First-principles data

Compound & Case & Functional & Remark & Result \\
\hline
Ge(111), with one H on each top Ge atom & etch step (*Ge)SiF3 + HF(g) → *GeH + SiF4(g) (HF breaking the last Si-Ge back bond), 1.25 nm² cell & transition-state theory on r2SCAN+rVV10 & this method missed its lab check on barriers & log₁₀ of the barrier-crossing rate (s⁻¹ per free site) from the gas phase at 25 °C and 1 Torr -15.2; log₁₀ of the barrier-crossing rate (s⁻¹ per free site) from the gas phase at 250 °C and 1 Torr -7.7; log₁₀ of the barrier-crossing rate (s⁻¹ per free site) from the gas phase at 600 °C and 1 Torr -3.5; log₁₀ of the surface reaction rate constant k (s⁻¹) from the adsorbed state at 25 °C -9.7; log₁₀ of the surface reaction rate constant k (s⁻¹) from the adsorbed state at 250 °C -0.6 \\
hydroxylated α-cristobalite SiO$_2$(101) with 4.9 single silanols per nm² & reaction O-SiHMe(OEt)* + O3 → O-SiH(OEt)(OOOMe)* (oxidant's insertion; following O-H* + SiHMe(OEt)2 → O-SiHMe(OEt)* + EtOH; the grafted Si is bonded to one O of the surface), 1.63 nm² supercell & transition-state theory on HSE06-D3(BJ)//r2SCAN+rVV10 & not checked against measurements; a lower path may exist; one determinant describes ozone poorly & log10 r (r in s⁻¹ per free site), from the gas phase at 1 Torr and 100 °C -10.8; log10 r (r in s⁻¹ per free site), from the gas phase at 1 Torr and 200 °C -8.1; log10 r (r in s⁻¹ per free site), from the gas phase at 1 Torr and 300 °C -6.3; log10 r (r in s⁻¹ per free site), from the gas phase at 1 Torr and 400 °C -5.1; log10 k (s⁻¹) for barrier crossing from the adsorbed state, 100 °C -2.8; log10 k (s⁻¹) for barrier crossing from the adsorbed state, 200 °C 0.2 \\
OH-covered a-HfO$_2$ with 6.7 OH nm⁻² & reaction O-H* + ZnEt2 → O-ZnEt* + C2H6 (first ligand exchange), 1.19 nm² supercell & transition-state theory on r2SCAN+rVV10 & this method missed its lab check on barriers; one patch of a glass that a learned potential made & log10 r (r in s⁻¹ per free site), from the gas phase at 1 Torr and 300 °C 4.2; log10 r (r in s⁻¹ per free site), from the gas phase at 1 Torr and 400 °C 3.6; log10 k (s⁻¹) for barrier crossing from the adsorbed state, 100 °C 5.6; log10 k (s⁻¹) for barrier crossing from the adsorbed state, 200 °C 7.1; log10 k (s⁻¹) for barrier crossing from the adsorbed state, 300 °C 8.1; log10 k (s⁻¹) for barrier crossing from the adsorbed state, 400 °C 8.7 \\
β-Si3N4(0001) with 6.0 NH2 and 6.0 NH per nm² & reaction N-SiF3* + NH3 → N-SiF2(NH2)* + HF (co-reactant's ligand exchange; following N-H* + SiF4 → N-SiF3* + HF; the grafted Si is bonded to one NH of the surface), 1.50 nm² cell & transition-state theory on RPBE//r2SCAN+rVV10 & r2SCAN+rVV10 missed its lab check on barriers; the products lie above the transition state & log10 of the barrier-crossing rate in s⁻¹ per vacant site from the gas phase at 100 °C and 1 Torr -8.8; log10 of the barrier-crossing rate in s⁻¹ per vacant site from the gas phase at 200 °C and 1 Torr -6.7; log10 of the barrier-crossing rate in s⁻¹ per vacant site from the gas phase at 300 °C and 1 Torr -5.3; log10 of the barrier-crossing rate in s⁻¹ per vacant site from the gas phase at 400 °C and 1 Torr -4.3 \\
Si(100)-(2×1), with one H on each dimer atom & etch step Br2(g) → Br (on a further Si and a further Si) + Br (on a further Si), with the surface's Si-Si parted (the first reaction of Br2 near the Si-Si back bond of (*Si)2SiBr2; once the site has reacted with 1 HBr), 1.18 nm² cell & transition-state theory on RPBE//r2SCAN+rVV10 & r2SCAN+rVV10 missed its lab check on barriers; a lower path may exist; another bond may react more easily & log₁₀ of the barrier-crossing rate (s⁻¹ per free site) from the gas phase at 25 °C and 1 Torr -12.7; log₁₀ of the barrier-crossing rate (s⁻¹ per free site) from the gas phase at 250 °C and 1 Torr -6.5; log₁₀ of the barrier-crossing rate (s⁻¹ per free site) from the gas phase at 600 °C and 1 Torr -3.0 \\
fluorinated α-phase Al$_2$O$_3$(0001) with 15.3 F per square nanometre & ligand transfer F* + GaCl3 → Cl* + GaFCl2, which hands Cl to a top Al atom (originally bonded to 3 O and 3 F), 1.37 nm² supercell & transition-state theory on ωB97M-V//r2SCAN+rVV10 & r2SCAN+rVV10 missed its lab check on barriers; a surface atom is also pulled from its site; the products lie above the transition state & log10 r (r in s⁻¹ per free site) from the gas phase at 1 Torr, 150 °C -18.5; log10 r (r in s⁻¹ per free site) from the gas phase at 1 Torr, 250 °C -14.7; log10 r (r in s⁻¹ per free site) from the gas phase at 1 Torr, 350 °C -12.0; log10 k (k in s⁻¹) at 150 °C, starting from the adsorbed state -11.6; log10 k (k in s⁻¹) at 250 °C, starting from the adsorbed state -7.0; log10 k (k in s⁻¹) at 350 °C, starting from the adsorbed state -3.9 \\
Si$_{0.5}$Ge$_{0.5}$(100)-(2×1), with one Cl on each dimer atom & etch step H(g) → H (on its neighbour Si), with the surface's Si-Si parted (the first reaction of H• near the Si-Si back bond of (*GeCl)(*Si)2SiCl), near the site: one Si atom starts bonded to Si at 2.36, Si at 2.36, Si at 2.39, Ge at 2.41 Å, 1.22 nm² cell & transition-state theory on HSE06-D3(BJ)//r2SCAN+rVV10 with a CCSD(T) cluster correction & this method missed its lab check on barriers; another bond may react more easily; one random arrangement of the alloy; semilocal DFT tends to lower or remove radicals' barriers; the saddle may be that of another motion & log10 r (r in s⁻¹ per free site) from the gas phase at 1 Torr, 25 °C 4.3; log10 r (r in s⁻¹ per free site) from the gas phase at 1 Torr, 250 °C 4.7; log10 r (r in s⁻¹ per free site) from the gas phase at 1 Torr, 600 °C 5.0 \\